Relaxed structures from a DFT study of B on Ga's site next to a vacancy of As in GaAs (F-43m)

They can include metastable forms, forms that only their symmetry keeps from distorting, and reference structures, such as a clean host or a free molecule. Many lattices were held, and may come from another functional. Learned potentials proposed many of the starting structures, and made any amorphous part.

A supercell with the defect (107 As, 1 B and 107 Ga atoms, charge +3), relaxed in r2SCAN:
215
Lattice="0 0 -17.0037 17.0042 0 0 0 -17.0043 0" pbc="T T T"
Ga 8.51 -14.124 -16.996
Ga 11.226 -5.658 -16.996
Ga 14.215 -2.824 -16.992
Ga 5.678 -0.111 -16.997
As 7.202 -4.133 -15.795
As 1.416 -15.585 -15.591
As 7.061 -15.581 -15.636
As 4.242 -12.749 -15.598
As 9.916 -12.724 -15.59
As 15.604 -12.736 -15.581
As 1.427 -9.909 -15.591
As 7.075 -9.923 -15.59
As 12.754 -9.92 -15.59
As 4.264 -7.072 -15.592
As 9.913 -7.133 -15.593
As 15.59 -7.093 -15.596
As 1.413 -4.261 -15.589
As 12.759 -4.275 -15.632
As 4.203 -1.423 -15.596
As 15.618 -1.42 -15.588
As 12.793 -15.548 -15.538
Ga 8.511 -5.658 -14.28
Ga 5.678 -2.823 -14.281
Ga 2.812 -16.994 -14.16
Ga 0.012 -14.163 -14.17
Ga 5.633 -14.147 -14.163
Ga 11.33 -14.105 -14.176
Ga 2.833 -11.328 -14.169
Ga 8.489 -11.322 -14.163
Ga 14.179 -11.324 -14.17
Ga 0.008 -8.503 -14.168
Ga 5.67 -8.496 -14.176
Ga 11.346 -8.524 -14.16
Ga 2.841 -5.667 -14.176
Ga 14.194 -5.703 -14.16
Ga 0.015 -2.848 -14.162
Ga 14.236 -0.007 -14.176
Ga 8.211 -16.69 -13.859
Ga 11.648 -3.125 -13.858
As 4.244 -15.587 -12.754
As 7.081 -12.753 -12.757
As 1.421 -12.749 -12.752
As 4.254 -9.912 -12.758
As 9.916 -9.92 -12.752
As 15.592 -9.915 -12.752
As 1.424 -7.081 -12.757
As 12.753 -7.094 -12.753
As 7.093 -7.038 -12.805
As 15.588 -4.255 -12.755
As 4.298 -4.242 -12.806
As 1.417 -1.42 -12.751
As 15.599 -15.58 -12.746
As 9.968 -15.548 -12.713
As 12.761 -12.741 -12.746
As 9.874 -4.275 -12.747
As 7.063 -1.464 -12.748
As 12.793 -1.369 -12.713
Ga 8.498 -8.481 -11.364
Ga 5.671 -5.665 -11.355
Ga 2.856 -2.84 -11.364
Ga 5.635 -16.996 -11.314
Ga 2.832 -14.162 -11.328
Ga 14.175 -14.165 -11.331
Ga 8.484 -14.129 -11.295
Ga 0.003 -11.334 -11.333
Ga 5.661 -11.33 -11.335
Ga 11.337 -11.324 -11.327
Ga 2.834 -8.502 -11.337
Ga 14.18 -8.505 -11.327
Ga 0.008 -5.676 -11.333
Ga 11.346 -5.703 -11.312
Ga 14.212 -2.854 -11.294
Ga 8.514 -2.824 -11.291
Ga 0.012 -0.001 -11.328
Ga 11.33 -0.007 -11.271
As 1.421 -15.586 -9.915
As 7.081 -15.59 -9.919
As 12.761 -15.58 -9.907
As 4.252 -12.751 -9.918
As 15.589 -12.751 -9.917
As 9.925 -12.736 -9.902
As 1.418 -9.918 -9.92
As 7.087 -9.909 -9.934
As 12.755 -9.915 -9.914
As 4.255 -7.08 -9.932
As 9.91 -7.093 -9.916
As 15.589 -7.084 -9.917
As 7.082 -4.255 -9.923
As 12.752 -4.255 -9.918
As 1.427 -4.249 -9.933
As 4.243 -1.427 -9.917
As 9.918 -1.42 -9.889
As 15.603 -1.412 -9.903
Ga 8.489 -16.997 -8.488
Ga 0.003 -14.168 -8.499
Ga 5.661 -14.169 -8.497
Ga 11.336 -14.163 -8.49
Ga 2.831 -11.336 -8.502
Ga 8.492 -11.322 -8.489
Ga 14.174 -11.334 -8.499
Ga 0 -8.506 -8.502
Ga 5.663 -8.507 -8.513
Ga 11.338 -8.503 -8.494
Ga 2.83 -5.674 -8.512
Ga 8.498 -5.673 -8.503
Ga 14.173 -5.676 -8.495
Ga 0.013 -2.846 -8.489
Ga 5.664 -2.84 -8.503
Ga 11.344 -2.848 -8.487
Ga 2.833 0.001 -8.495
Ga 14.179 -0.001 -8.49
As 4.253 -15.591 -7.08
As 9.915 -15.585 -7.086
As 15.591 -15.586 -7.082
As 1.418 -12.754 -7.084
As 7.086 -12.766 -7.077
As 12.754 -12.748 -7.082
As 4.251 -9.922 -7.089
As 9.915 -9.908 -7.075
As 15.586 -9.918 -7.084
As 1.413 -7.085 -7.089
As 7.081 -7.091 -7.094
As 12.749 -7.081 -7.078
As 4.245 -4.255 -7.093
As 9.917 -4.261 -7.089
As 15.573 -4.249 -7.075
As 1.426 -1.422 -7.076
As 7.075 -1.419 -7.09
As 12.755 -1.42 -7.085
Ga 11.346 -16.994 -5.69
Ga 2.833 -14.172 -5.669
Ga 14.178 -14.162 -5.67
Ga 0 -11.336 -5.671
Ga 5.662 -11.346 -5.673
Ga 11.337 -11.328 -5.669
Ga 2.824 -8.512 -5.678
Ga 8.49 -8.493 -5.659
Ga 14.169 -8.502 -5.668
Ga 5.647 -5.69 -5.692
Ga 11.331 -5.667 -5.661
Ga 16.994 -5.674 -5.672
Ga 8.485 -2.851 -5.697
Ga 2.843 -2.847 -5.659
Ga 0.007 0.001 -5.669
Ga 5.668 -0.006 -5.663
Ga 8.497 -14.198 -5.648
Ga 14.142 -2.84 -5.646
As 12.752 -15.587 -4.258
As 9.908 -12.749 -4.26
As 1.413 -9.922 -4.252
As 7.08 -9.926 -4.258
As 4.242 -7.093 -4.261
As 1.409 -4.255 -4.257
As 7.07 -4.265 -4.279
As 9.911 -1.423 -4.299
As 15.59 -1.427 -4.259
As 1.422 -15.591 -4.249
As 7.092 -15.638 -4.206
As 4.254 -12.764 -4.248
As 15.588 -12.751 -4.25
As 12.748 -9.912 -4.248
As 9.914 -7.071 -4.238
As 15.575 -7.081 -4.247
As 12.701 -4.242 -4.204
As 4.263 -1.42 -4.239
Ga 14.192 -16.996 -2.868
Ga 11.343 -14.147 -2.869
Ga 5.646 -8.525 -2.856
Ga 2.81 -5.69 -2.856
Ga 5.651 -2.892 -2.852
Ga 0.005 -14.169 -2.842
Ga 5.669 -14.188 -2.833
Ga 2.829 -11.346 -2.84
Ga 8.496 -11.336 -2.84
Ga 14.171 -11.33 -2.841
Ga 11.33 -8.496 -2.833
Ga 16.993 -8.507 -2.84
Ga 8.444 -5.684 -2.85
Ga 14.151 -5.665 -2.831
Ga -0.001 -2.84 -2.838
Ga 11.225 -2.823 -2.824
Ga 8.509 -0.111 -2.824
Ga 2.839 -0.006 -2.834
As 4.296 -15.638 -1.41
As 9.87 -15.581 -1.442
As 15.587 -15.59 -1.421
As 1.425 -12.766 -1.416
As 7.079 -12.755 -1.423
As 12.75 -12.753 -1.421
As 4.244 -9.926 -1.422
As 9.916 -9.923 -1.427
As 15.572 -9.909 -1.416
As 1.408 -7.091 -1.421
As 7.07 -7.112 -1.432
As 12.701 -7.038 -1.409
As 4.223 -4.265 -1.432
As 15.583 -4.255 -1.421
As 12.758 -1.463 -1.439
As 1.412 -1.419 -1.428
As 9.711 -4.132 -1.3
As 7.203 -1.628 -1.299
B 8.133 -3.205 -0.369
Ga 11.647 -16.69 -0.292
Ga 5.652 -5.684 -0.058
Ga 0.014 -16.997 -0.014
Ga 2.855 -14.198 -0.005
Ga 14.211 -14.128 -0.019
Ga 0.013 -11.323 -0.01
Ga 5.663 -11.336 -0.006
Ga 11.343 -11.322 -0.014
Ga 2.843 -8.493 -0.013
Ga 8.485 -8.53 -0.017
Ga 14.142 -8.481 -0.004
Ga -0.001 -5.673 -0.004
Ga 2.805 -2.851 -0.017
